Relaxed structures from a DFT study of a Ga vacancy near the interface of Si3N4 on the polar faces of Al0.25Ga0.75N

They can include metastable forms and reference structures, such as a clean host or a free molecule. Learned potentials proposed many of the starting structures, and made any amorphous part.

A periodic cell (Al20Ga54H21N146Si50, net moment 3 μB), relaxed in r2SCAN:
291
Lattice="11.4786 0 0 -0.4415 11.4701 0 -0.3003 -0.2072 23.7841" pbc="T T T"
H 7.254 10.325 0.011
N 10.196 1.199 0.47
N 0.043 6.629 0.535
N 9.174 4.405 0.675
N 6.988 1.98 0.779
N 3.831 2.714 0.834
N 0.75 3.519 0.836
N 6.089 5.026 0.765
N 2.126 8.897 0.829
N 10.561 9.678 0.811
N 4.303 11.079 0.775
N 1.635 0.416 0.937
N 3.101 5.803 0.94
N 8.304 7.369 0.913
N 5.242 8.04 0.903
N 7.463 10.424 0.994
Ga 8.74 2.496 1.239
Ga 10.142 7.853 1.32
Al 9.246 10.966 1.301
Ga 6.534 0.279 1.422
Ga 3.357 0.893 1.435
Al 0.403 1.676 1.352
Ga 5.687 3.188 1.396
Ga 10.951 4.87 1.397
Ga 7.836 5.569 1.44
Al 4.763 6.268 1.447
Ga 1.791 7.048 1.371
Al 0.84 10.185 1.401
Ga 2.577 4.096 1.456
Ga 6.986 8.633 1.531
Ga 3.901 9.329 1.49
N 8.788 2.508 3.249
N 9.223 10.931 3.219
N 0.355 1.748 3.269
N 10.961 4.842 3.303
N 10.107 7.837 3.286
N 0.861 10.071 3.311
N 6.524 0.206 3.368
N 3.486 0.952 3.382
N 5.66 3.32 3.354
N 2.572 4.056 3.403
N 7.828 5.543 3.359
N 4.825 6.328 3.369
N 1.736 7.112 3.36
N 6.95 8.615 3.438
N 3.898 9.319 3.415
Ga 1.679 0.436 3.919
Ga 10.095 1.232 3.938
Ga 6.995 2.012 3.928
Ga 9.203 4.282 3.944
Al 3.039 5.829 3.925
Ga 10.543 9.632 3.912
Ga 3.898 2.753 3.985
Ga 0.799 3.516 3.965
Al 6.09 5.056 3.971
Ga -0.039 6.611 4.009
Ga 8.348 7.345 3.962
Al 5.22 8.077 4.009
Al 2.136 8.852 3.989
Ga 7.454 10.433 3.961
Ga 4.341 11.142 4.03
N 10.572 9.817 5.83
N 1.695 0.446 5.894
N 10.089 1.221 5.894
N 6.982 1.956 5.9
N 3.89 2.746 5.928
N 0.774 3.518 5.92
N 9.25 4.282 5.896
N 6.104 5.029 5.857
N 3.016 5.84 5.85
N 0.095 6.43 5.897
N 8.149 7.309 5.858
N 5.182 8.133 5.89
N 2.172 8.851 5.894
N 7.41 10.463 5.917
N 4.366 11.13 5.984
Al 6.538 0.218 6.531
Ga 8.754 2.491 6.513
Ga 5.662 3.252 6.533
Ga 2.563 4.051 6.518
Al 10.975 4.782 6.525
Ga 7.881 5.525 6.505
Ga 4.784 6.318 6.516
Al 1.732 7.1 6.496
Ga 6.96 8.671 6.516
Al 3.891 9.369 6.524
Ga 3.451 0.962 6.563
Ga 0.382 1.718 6.558
Ga 0.847 10.12 6.568
Ga 9.182 10.911 6.562
N 6.535 0.217 8.436
N 10.991 4.778 8.419
N 7.825 5.545 8.434
N 1.742 7.1 8.383
N 3.919 9.332 8.415
N 3.423 1.003 8.527
N 0.417 1.694 8.532
N 8.754 2.503 8.456
N 5.629 3.283 8.492
N 2.611 4.006 8.482
N 4.833 6.316 8.476
N 6.934 8.637 8.451
N 0.854 10.194 8.532
N 9.205 10.922 8.504
N 10.104 7.919 8.654
Ga 9.201 4.31 9.033
Ga -0.021 6.59 8.985
Ga 8.291 7.357 8.978
Al 5.215 8.092 9.032
Ga 10.085 1.243 9.115
Ga 6.979 1.999 9.095
Al 3.898 2.757 9.103
Ga 0.844 3.511 9.132
Al 6.105 5.029 9.051
Ga 3.027 5.811 9.089
Ga 2.156 8.857 9.123
Ga 7.424 10.414 9.096
Ga 4.308 11.136 9.068
Al 1.723 0.457 9.174
Ga 10.567 9.729 9.203
N 6.129 5.002 10.944
N -0.011 6.641 10.932
N 8.341 7.383 10.906
N 5.209 8.089 10.917
N 3.904 2.766 11.003
N 9.195 4.313 10.954
N 2.968 5.842 11.037
N 4.263 11.051 11.009
N 1.691 0.457 11.099
N 10.069 1.299 11.058
N 7.039 1.982 11.066
N 0.82 3.495 11.133
N 2.181 8.809 11.087
N 7.431 10.415 11.053
N 10.562 9.768 11.224
Ga 10.969 4.87 11.518
Ga 6.464 0.17 11.594
Al 8.786 2.58 11.582
Ga 5.67 3.231 11.633
Ga 7.863 5.621 11.576
Ga 4.784 6.273 11.557
Ga 10.102 7.903 11.585
Ga 6.983 8.599 11.558
Al 3.93 9.27 11.612
Ga 3.478 0.972 11.715
Al 0.353 1.708 11.658
Al 1.671 7.072 11.671
Ga 2.605 4.059 11.783
Ga 9.13 11.031 11.769
Ga 0.947 10.122 11.878
H 0.227 1.508 13.235
H 3.728 1.13 13.293
N 6.093 0.01 13.424
N 8.941 2.947 13.387
N 10.795 5.204 13.446
N 6.98 8.283 13.445
N 8.076 5.774 13.491
N 5.008 6.111 13.454
N 1.394 7.153 13.544
N 9.993 7.819 13.484
N 4.059 8.695 13.558
N 5.576 3.145 13.727
N 2.953 4.277 13.657
N 9.021 0 13.807
N 1.576 9.834 13.819
H 6.549 3.395 13.943
H -0.014 4.537 13.864
Si 9.149 4.569 13.93
Si 8.397 7.419 14.001
Si 5.489 7.62 14.042
H 4.262 9.629 13.955
Si -0.214 6.844 14.11
Si 4.555 4.658 14.212
H 0.443 2.652 14.292
Si 2.383 8.344 14.316
Si 5.601 1.345 14.449
H 9.32 10.974 14.359
Si 6.956 11.187 14.487
Si 8.837 1.725 14.568
N 0.55 3.391 15
N 7.258 1.388 15.147
Si 2.172 3.9 15.118
Si 0.895 10.606 15.111
N 1.524 0.808 15.377
N 10.669 10.65 15.533
N 9.203 4.326 15.599
N 3.37 2.74 15.707
N 8.466 7.861 15.709
N 4.656 0.465 15.771
N 10.094 1.84 15.77
N 5.689 7.657 15.754
N 6.587 10.178 15.788
N 4.709 4.838 15.944
N -0.384 6.795 15.864
Si 10.616 3.461 16.025
N 2.806 8.046 16.006
Si -0.102 0.81 16.137
Si 3.021 1.179 16.144
H 9.044 5.119 16.206
N 1.949 5.255 16.244
Si 7.036 8.59 16.294
Si 9.805 7.587 16.746
Si 4.37 7.929 16.747
Si 4.538 3.347 16.839
N 1.283 10.024 16.752
Si 5.267 10.865 16.779
H 6.425 2.07 16.926
Si 0.499 5.754 17.002
Si 3.442 5.396 17.053
Si -0.368 10.2 17.153
N 4.243 9.576 17.386
N 11.073 4.211 17.466
Si 2.507 9.165 17.453
N 5.697 2.369 17.581
H 6.81 6.046 17.689
N 2.593 1.353 17.791
N 10.298 8.917 17.793
N -0.147 0.317 17.862
N 9.398 6.435 17.938
N 6.853 0.122 18.032
N 4.054 6.703 17.951
N 7.084 8.767 18.008
N 3.491 4.006 18.054
H 2.035 0.617 18.196
N 0.606 6.748 18.44
H 8.747 2.138 18.498
Si 7.927 5.992 18.646
Si 7.371 10.36 18.735
Si 2.668 2.735 18.793
Si 10.061 3.886 18.906
Si 5.917 1.279 19.009
N 9.641 2.206 18.979
N 8.353 4.428 19.194
Si 10.567 6.512 19.223
N 2.107 8.848 19.19
Si 10.36 0.685 19.277
N 8.977 10.671 19.362
Si 10.109 9.296 19.497
Si 6.5 8.125 19.572
Si 4.273 6.279 19.675
N 4.978 -0.06 19.81
N 1.292 3.027 19.821
Si 1.604 7.268 19.794
N 10.928 4.978 19.931
N 3.805 2.307 19.983
N 5.423 4.905 20.018
N 2.563 5.86 20.128
N 7.498 6.862 20.1
N 4.893 7.924 20.125
N 6.397 2.479 20.231
N 9.9 7.77 20.17
N 6.638 9.754 20.173
Si 7.109 4.047 20.293
N 2.14 0.319 20.364
Si 1.717 10.063 20.435
Si 1.123 4.653 20.468
N -0.029 9.888 20.453
Si 4.892 3.373 20.612
Si 3.773 0.744 20.651
Si 4.781 9.738 20.657
Si 1.125 1.596 20.908
N 10.986 0.935 20.997
H -0.389 10.703 20.967
Si 8.695 7.373 21.321
N 0.705 7.368 21.415
H 0.164 8.233 21.373
N 3.137 9.878 21.53
Si 7.261 10.094 21.771
N 8.366 0.284 22.011
N 7.347 4.323 22.032
N 0.774 4.828 22.182
N 9.546 6.029 22.215
N 8.208 8.747 22.174
H 7.562 0.828 22.347
N 4.071 0.943 22.33
N 4.506 3.649 22.269
N 5.53 10.149 22.261
Si 9.805 1.257 22.372
N 1.666 2.296 22.394
N 10.107 3.036 22.375
H 5.472 6.143 22.393
Si -0.162 6.242 22.5
Si 8.957 4.404 22.686
Si 5.764 4.752 22.796
Si 4.048 10.829 22.81
Si 3.421 2.414 22.897
Si 0.369 3.349 22.896
H 1.905 8.668 23.591
H 10.207 9.446 23.57
H 7.948 7.319 23.686
H 4.969 7.89 23.666

A periodic cell (Al20Ga54H21N146Si50, charge -1), relaxed in r2SCAN:
291
Lattice="11.4786 0 0 -0.4415 11.4701 0 -0.3003 -0.2072 23.7841" pbc="T T T"
H 7.278 10.309 0.013
N 10.2 1.193 0.47
N 0.045 6.627 0.534
N 9.174 4.402 0.672
N 6.991 1.974 0.773
N 3.833 2.71 0.835
N 0.753 3.515 0.834
N 6.093 5.021 0.766
N 2.131 8.895 0.827
N 10.565 9.673 0.814
N 4.306 11.076 0.774
N 1.639 0.411 0.935
N 3.107 5.799 0.93
N 8.31 7.366 0.914
N 5.249 8.036 0.905
N 7.472 10.417 0.997
Ga 8.74 2.493 1.251
Ga 10.145 7.852 1.348
Al 9.254 10.957 1.319
Ga 6.543 0.272 1.428
Ga 3.36 0.888 1.445
Al 0.405 1.673 1.36
Ga 5.693 3.183 1.404
Ga 10.951 4.866 1.4
Ga 1.796 7.046 1.375
Al 0.841 10.178 1.411
Ga 2.58 4.095 1.463
Ga 7.841 5.569 1.451
Al 4.768 6.265 1.455
Ga 6.994 8.625 1.547
Ga 3.906 9.324 1.497
N 9.23 10.925 3.228
N 0.36 1.743 3.27
N 8.792 2.501 3.251
N 10.961 4.832 3.296
N 10.113 7.83 3.296
N 0.868 10.07 3.312
N 6.53 0.202 3.37
N 3.489 0.949 3.385
N 5.663 3.315 3.355
N 2.575 4.055 3.405
N 7.83 5.536 3.359
N 4.829 6.324 3.37
N 1.748 7.111 3.35
N 6.955 8.612 3.443
N 3.906 9.317 3.417
Ga 1.681 0.429 3.935
Ga 7 2.007 3.938
Al 3.042 5.83 3.937
Ga 10.1 1.223 3.95
Ga 3.902 2.751 3.993
Ga 0.798 3.515 3.973
Ga 9.204 4.281 3.952
Al 6.097 5.054 3.981
Ga -0.031 6.601 4.028
Ga 8.353 7.338 4.02
Al 5.228 8.074 4.022
Al 2.141 8.85 3.994
Ga 10.552 9.622 3.969
Ga 7.462 10.425 3.976
Ga 4.347 11.138 4.037
N 1.71 0.456 5.901
N 10.09 1.227 5.901
N 6.984 1.95 5.906
N 3.892 2.745 5.932
N 0.778 3.505 5.924
N 9.248 4.281 5.898
N 6.097 5.014 5.863
N 3.031 5.838 5.855
N 0.126 6.401 5.878
N 8.164 7.299 5.882
N 5.176 8.134 5.898
N 2.174 8.853 5.894
N 10.586 9.804 5.856
N 7.418 10.456 5.925
N 4.372 11.13 5.988
Al 6.55 0.207 6.535
Ga 8.758 2.496 6.516
Ga 5.665 3.25 6.537
Ga 2.562 4.055 6.516
Al 10.982 4.798 6.514
Ga 7.882 5.556 6.5
Ga 4.795 6.319 6.517
Al 1.72 7.092 6.485
Ga 6.992 8.637 6.511
Al 3.89 9.367 6.528
Ga 3.457 0.962 6.568
Ga 0.383 1.711 6.561
Ga 0.823 10.116 6.566
Ga 9.212 10.883 6.558
N 6.535 0.221 8.442
N 10.988 4.791 8.416
N 7.825 5.554 8.44
N 1.738 7.107 8.38
N 3.919 9.337 8.42
N 3.426 1.009 8.534
N 0.418 1.702 8.539
N 8.753 2.51 8.46
N 5.629 3.286 8.498
N 2.611 4.011 8.483
N 4.831 6.32 8.482
N 6.932 8.641 8.457
N 0.857 10.207 8.539
N 9.205 10.935 8.507
N 10.098 7.956 8.656
Ga 9.199 4.323 9.023
Al 6.11 5.038 9.047
Ga -0.055 6.633 8.956
Ga 8.325 7.378 8.966
Al 5.22 8.097 9.028
Ga 10.085 1.246 9.111
Ga 6.98 2.002 9.092
Al 3.897 2.765 9.101
Ga 0.838 3.526 9.122
Ga 3.019 5.822 9.081
Ga 2.149 8.864 9.114
Ga 7.43 10.412 9.085
Ga 4.309 11.139 9.065
Al 1.722 0.462 9.176
Ga 10.56 9.713 9.186
N 6.124 5.005 10.945
N -0.011 6.644 10.928
N 8.325 7.382 10.917
N 5.204 8.094 10.919
N 3.901 2.773 11.006
N 9.191 4.317 10.953
N 2.965 5.848 11.035
N 4.262 11.056 11.011
N 1.696 0.469 11.112
N 10.068 1.307 11.06
N 7.037 1.985 11.069
N 0.817 3.503 11.13
N 2.177 8.817 11.087
N 7.433 10.418 11.052
N 10.563 9.782 11.239
Ga 10.966 4.88 11.503
Ga 4.781 6.278 11.55
Ga 6.468 0.169 11.587
Al 8.785 2.586 11.577
Ga 5.67 3.238 11.626
Ga 7.858 5.626 11.568
Ga 10.095 7.909 11.555
Ga 6.98 8.602 11.553
Al 3.924 9.274 11.605
Ga 3.485 0.98 11.708
Al 0.35 1.719 11.654
Al 1.665 7.078 11.661
Ga 2.599 4.068 11.774
Ga 9.134 11.034 11.757
Ga 0.939 10.127 11.871
H 0.223 1.528 13.235
H 3.792 1.152 13.299
N 6.088 -0.003 13.419
N 8.934 2.95 13.387
N 10.79 5.207 13.441
N 6.974 8.289 13.448
N 8.07 5.777 13.492
N 5.002 6.114 13.453
N 1.391 7.156 13.542
N 9.988 7.82 13.472
N 4.054 8.696 13.559
N 5.571 3.15 13.723
N 2.948 4.277 13.655
N 9.012 0.007 13.811
N 1.578 9.838 13.823
H 6.543 3.394 13.945
H -0.017 4.542 13.852
Si 9.145 4.572 13.924
Si 8.395 7.424 13.991
Si 5.486 7.622 14.038
H 4.259 9.631 13.951
Si -0.22 6.849 14.099
Si 4.552 4.659 14.205
H 0.435 2.657 14.283
Si 2.38 8.346 14.312
Si 5.572 1.338 14.423
H 9.312 10.98 14.355
Si 6.947 11.191 14.485
Si 8.822 1.727 14.565
N 0.545 3.391 14.999
N 7.238 1.391 15.137
Si 2.167 3.9 15.114
Si 0.891 10.606 15.112
N 1.515 0.809 15.377
N 10.664 10.649 15.535
N 9.199 4.33 15.595
N 3.362 2.738 15.706
N 8.463 7.865 15.705
N 4.644 0.459 15.768
N 10.082 1.841 15.77
N 5.685 7.656 15.753
N 6.582 10.18 15.788
N 4.704 4.836 15.941
N -0.387 6.798 15.859
Si 10.609 3.462 16.019
N 2.801 8.047 16.007
Si -0.112 0.812 16.133
Si 3.014 1.177 16.142
H 9.045 5.126 16.199
N 1.945 5.254 16.243
Si 7.032 8.591 16.289
Si 9.802 7.589 16.741
Si 4.366 7.929 16.745
Si 4.533 3.345 16.833
N 1.28 10.028 16.756
Si 5.26 10.865 16.774
H 6.412 2.06 16.912
Si 3.438 5.394 17.049
Si 0.494 5.756 16.996
Si -0.371 10.203 17.154
N 4.24 9.575 17.387
N 11.067 4.211 17.462
Si 2.504 9.164 17.451
N 5.691 2.365 17.575
H 6.808 6.047 17.686
N 2.588 1.353 17.791
N 10.295 8.918 17.792
N -0.153 0.32 17.862
N 9.395 6.437 17.936
N 4.051 6.701 17.95
N 6.85 0.122 18.029
N 7.082 8.768 18.005
N 3.488 4.004 18.051
H 2.027 0.618 18.195
N 0.603 6.747 18.436
H 8.745 2.138 18.496
Si 7.925 5.993 18.642
Si 7.367 10.36 18.732
Si 2.666 2.734 18.792
Si 10.058 3.886 18.902
Si 5.913 1.28 19.005
N 9.638 2.206 18.98
N 8.35 4.429 19.19
Si 10.565 6.512 19.22
N 2.104 8.846 19.189
Si 10.357 0.686 19.279
N 8.973 10.671 19.36
Si 10.106 9.295 19.495
Si 6.499 8.126 19.57
Si 4.271 6.277 19.672
N 4.975 -0.059 19.806
N 1.29 3.026 19.819
Si 1.601 7.266 19.793
N 10.925 4.977 19.927
N 3.804 2.306 19.981
N 5.42 4.904 20.013
N 2.561 5.858 20.126
N 7.496 6.861 20.096
N 4.891 7.923 20.122
N 6.395 2.48 20.224
N 9.898 7.769 20.168
N 6.636 9.755 20.17
Si 7.107 4.047 20.292
N 2.138 0.318 20.363
N -0.031 9.887 20.449
Si 1.715 10.062 20.434
Si 1.118 4.652 20.468
Si 4.89 3.373 20.611
Si 3.771 0.743 20.651
Si 4.779 9.739 20.656
Si 1.123 1.595 20.908
N 10.984 0.933 20.997
H -0.391 10.702 20.965
Si 8.694 7.37 21.321
N 0.703 7.365 21.412
H 0.161 8.229 21.372
N 3.136 9.878 21.527
Si 7.259 10.095 21.77
N 8.364 0.284 22.012
N 7.347 4.32 22.029
N 0.771 4.826 22.18
N 9.545 6.026 22.21
N 8.206 8.748 22.165
N 4.071 0.941 22.328
N 4.507 3.646 22.267
N 5.528 10.148 22.256
H 7.564 0.822 22.369
Si 9.805 1.253 22.382
N 1.668 2.294 22.391
N 10.109 3.033 22.373
H 5.473 6.135 22.39
Si -0.164 6.24 22.506
Si 8.956 4.401 22.689
Si 5.765 4.747 22.802
Si 4.049 10.827 22.813
Si 3.423 2.411 22.901
Si 0.37 3.346 22.899
H 1.91 8.669 23.59
H 10.208 9.437 23.575
H 7.956 7.314 23.688
H 4.977 7.886 23.668

A periodic cell (Al20Ga54H21N146Si50, charge +1, net moment 4 μB), relaxed in r2SCAN:
291
Lattice="11.4786 0 0 -0.4415 11.4701 0 -0.3003 -0.2072 23.7841" pbc="T T T"
H 7.251 10.318 0.013
N 10.196 1.2 0.468
N 0.044 6.629 0.536
N 9.174 4.406 0.676
N 6.987 1.98 0.777
N 3.83 2.715 0.835
N 0.75 3.519 0.836
N 6.088 5.026 0.768
N 2.127 8.896 0.831
N 10.561 9.678 0.812
N 4.301 11.082 0.775
N 1.634 0.416 0.935
N 3.1 5.802 0.945
N 8.304 7.368 0.916
N 5.242 8.04 0.905
N 7.462 10.422 0.995
Ga 8.738 2.496 1.242
Ga 10.141 7.854 1.323
Al 9.245 10.964 1.302
Ga 6.534 0.279 1.424
Ga 3.355 0.893 1.439
Al 0.402 1.676 1.354
Ga 5.687 3.187 1.4
Ga 10.95 4.869 1.4
Ga 7.836 5.569 1.444
Ga 1.79 7.05 1.375
Al 0.84 10.186 1.402
Ga 2.576 4.094 1.461
Al 4.763 6.269 1.452
Ga 6.985 8.632 1.535
Ga 3.901 9.329 1.492
N 8.787 2.506 3.25
N 9.222 10.93 3.219
N 0.355 1.747 3.27
N 10.96 4.84 3.306
N 10.107 7.835 3.288
N 0.862 10.069 3.312
N 6.524 0.204 3.37
N 3.485 0.95 3.385
N 5.659 3.317 3.357
N 2.572 4.054 3.407
N 7.827 5.541 3.363
N 4.823 6.325 3.372
N 1.736 7.109 3.364
N 6.95 8.612 3.442
N 3.898 9.317 3.417
Ga 1.679 0.434 3.92
Ga 10.094 1.23 3.937
Ga 6.995 2.01 3.929
Ga 9.203 4.279 3.945
Al 3.038 5.827 3.929
Ga 10.543 9.631 3.911
Ga 3.898 2.75 3.988
Ga 0.798 3.514 3.967
Al 6.089 5.054 3.973
Ga -0.04 6.609 4.011
Ga 8.348 7.343 3.963
Al 5.219 8.075 4.01
Al 2.136 8.85 3.99
Ga 7.454 10.431 3.961
Ga 4.341 11.14 4.031
N 10.572 9.814 5.83
N 1.694 0.442 5.896
N 10.089 1.217 5.895
N 6.981 1.952 5.904
N 3.889 2.742 5.933
N 0.774 3.514 5.924
N 9.249 4.278 5.899
N 6.103 5.025 5.861
N 3.015 5.835 5.856
N 0.095 6.426 5.902
N 8.148 7.304 5.861
N 5.181 8.127 5.894
N 2.171 8.846 5.897
N 7.409 10.459 5.919
N 4.365 11.125 5.986
Al 6.538 0.213 6.529
Ga 8.754 2.486 6.51
Ga 5.661 3.247 6.532
Ga 2.562 4.046 6.517
Al 10.973 4.777 6.525
Ga 7.88 5.519 6.504
Ga 4.784 6.313 6.516
Al 1.733 7.096 6.498
Ga 6.959 8.667 6.514
Al 3.89 9.365 6.524
Ga 3.45 0.957 6.561
Ga 0.381 1.713 6.555
Ga 0.847 10.116 6.566
Ga 9.181 10.908 6.559
N 6.534 0.21 8.438
N 10.989 4.771 8.422
N 7.824 5.538 8.436
N 1.743 7.091 8.389
N 3.918 9.326 8.418
N 3.422 0.995 8.53
N 0.416 1.688 8.534
N 8.755 2.496 8.457
N 5.629 3.276 8.498
N 2.611 3.998 8.49
N 4.83 6.309 8.483
N 6.932 8.63 8.452
N 0.854 10.187 8.533
N 9.205 10.917 8.503
N 10.103 7.911 8.646
Ga 9.199 4.303 9.028
Al 6.105 5.023 9.047
Ga -0.025 6.585 8.98
Ga 8.293 7.352 8.971
Al 5.214 8.086 9.028
Ga 10.085 1.236 9.111
Ga 6.98 1.991 9.087
Al 3.898 2.747 9.096
Ga 0.84 3.504 9.123
Ga 3.026 5.803 9.086
Ga 2.154 8.851 9.118
Ga 7.425 10.406 9.088
Ga 4.308 11.129 9.063
Al 1.721 0.45 9.171
Ga 10.566 9.719 9.19
N 6.128 4.996 10.949
N -0.013 6.634 10.932
N 8.339 7.376 10.904
N 5.207 8.079 10.919
N 3.906 2.754 11.009
N 9.193 4.306 10.953
N 7.433 10.406 11.049
N 4.264 11.041 11.009
N 1.689 0.45 11.104
N 10.07 1.293 11.06
N 7.04 1.973 11.066
N 0.82 3.489 11.138
N 2.968 5.826 11.054
N 2.179 8.798 11.088
N 10.561 9.759 11.218
Ga 10.964 4.866 11.511
Ga 4.789 6.268 11.549
Ga 6.984 8.593 11.55
Ga 6.468 0.158 11.582
Al 8.787 2.573 11.577
Ga 5.677 3.223 11.612
Ga 7.867 5.617 11.569
Ga 10.099 7.897 11.576
Al 3.926 9.262 11.604
Ga 3.478 0.951 11.712
Al 0.351 1.702 11.657
Ga 2.608 4.036 11.742
Al 1.666 7.064 11.666
Ga 9.134 11.022 11.756
Ga 0.94 10.111 11.866
H 0.231 1.533 13.241
H 3.731 1.124 13.291
N 6.11 0 13.418
N 8.932 2.944 13.386
N 10.778 5.203 13.442
N 6.973 8.28 13.442
N 8.059 5.771 13.493
N 4.99 6.109 13.462
N 9.988 7.813 13.479
N 1.402 7.12 13.552
N 4.053 8.688 13.558
N 5.591 3.137 13.748
N 2.992 4.244 13.694
N 9.035 -0.008 13.802
N 1.561 9.809 13.817
H 6.575 3.375 13.932
H -0.035 4.535 13.855
Si 9.135 4.566 13.929
Si 8.392 7.417 14
Si 5.484 7.63 14.045
H 4.253 9.623 13.951
Si -0.225 6.838 14.11
Si 4.623 4.652 14.242
H 0.45 2.674 14.289
Si 2.381 8.333 14.32
Si 5.641 1.332 14.438
H 9.337 10.969 14.353
Si 6.973 11.171 14.48
Si 8.849 1.715 14.56
N 0.54 3.415 15
N 7.275 1.375 15.146
Si 0.892 10.598 15.107
Si 2.131 3.95 15.167
N 1.531 0.807 15.36
N 10.67 10.656 15.531
N 9.189 4.329 15.6
N 3.325 2.792 15.726
N 8.462 7.863 15.707
N 4.662 0.501 15.754
N 10.102 1.846 15.764
N 5.686 7.657 15.754
N 6.585 10.177 15.786
N -0.388 6.801 15.863
Si 10.601 3.471 16.031
N 4.736 4.845 15.962
N 2.806 8.044 16.01
Si -0.101 0.813 16.133
Si 3.028 1.18 16.113
H 9.028 5.126 16.203
N 1.952 5.291 16.259
Si 7.035 8.59 16.299
Si 9.8 7.593 16.749
Si 4.372 7.945 16.75
N 1.283 10.028 16.747
Si 5.274 10.879 16.777
H 6.441 2.077 16.929
Si 4.568 3.368 16.859
Si 0.484 5.774 17.014
Si 3.451 5.419 17.066
Si -0.368 10.205 17.154
N 4.237 9.596 17.369
N 11.075 4.222 17.465
Si 2.504 9.173 17.456
N 5.705 2.37 17.579
H 6.814 6.049 17.688
N 2.6 1.372 17.763
N 10.295 8.924 17.791
N -0.133 0.328 17.859
N 9.4 6.441 17.942
N 6.852 0.13 18.028
N 3.49 4.007 18.039
N 4.066 6.718 17.958
N 7.08 8.772 18.009
H 1.958 0.669 18.109
N 0.602 6.761 18.444
H 8.74 2.147 18.517
Si 7.928 5.997 18.649
Si 7.372 10.367 18.736
Si 2.671 2.734 18.798
Si 10.061 3.894 18.909
Si 5.915 1.279 19.022
N 9.649 2.213 18.969
N 8.356 4.433 19.194
Si 10.565 6.52 19.232
N 2.11 8.854 19.186
Si 10.364 0.693 19.278
N 8.979 10.681 19.352
Si 10.108 9.303 19.498
Si 6.504 8.132 19.579
Si 4.279 6.291 19.688
N 4.981 -0.06 19.808
N 1.302 3.033 19.818
Si 1.605 7.275 19.798
N 10.933 4.983 19.93
N 3.829 2.303 19.96
N 5.421 4.906 20.007
N 2.566 5.864 20.118
N 7.498 6.864 20.101
N 4.895 7.933 20.131
N 6.406 2.483 20.23
N 9.897 7.779 20.174
N 6.642 9.762 20.174
N 2.142 0.331 20.343
Si 7.116 4.05 20.298
N -0.026 9.896 20.446
Si 1.718 10.074 20.428
Si 1.125 4.659 20.472
Si 3.774 0.743 20.648
Si 4.898 3.375 20.616
Si 4.782 9.744 20.662
Si 1.126 1.599 20.908
N 10.987 0.94 20.993
H -0.387 10.707 20.966
Si 8.694 7.377 21.328
N 0.707 7.371 21.411
H 0.168 8.237 21.374
N 3.135 9.891 21.523
Si 7.261 10.102 21.776
N 8.366 0.29 22.009
N 7.346 4.328 22.033
N 0.777 4.832 22.183
N 9.548 6.032 22.213
N 8.205 8.752 22.175
N 4.07 0.949 22.325
N 4.504 3.652 22.266
N 5.528 10.155 22.26
H 7.563 0.833 22.352
Si 9.805 1.261 22.378
N 1.668 2.3 22.39
N 10.109 3.04 22.373
H 5.468 6.141 22.391
Si -0.161 6.244 22.505
Si 8.958 4.407 22.69
Si 5.763 4.753 22.802
Si 4.047 10.835 22.813
Si 3.42 2.416 22.901
Si 0.369 3.352 22.898
H 1.904 8.666 23.594
H 10.208 9.445 23.572
H 7.945 7.317 23.689
H 4.969 7.889 23.668
